Calculated properties

With r2SCAN meta-GGA, we obtain for a sheet of Zr3TiS4Se4 (remark: doubtful: it includes the strain energy of another functional's geometry) an enthalpy of mixing from the two-dimensional end members TiSSe and ZrSSe of the same structure type of 14.77 meV per atom.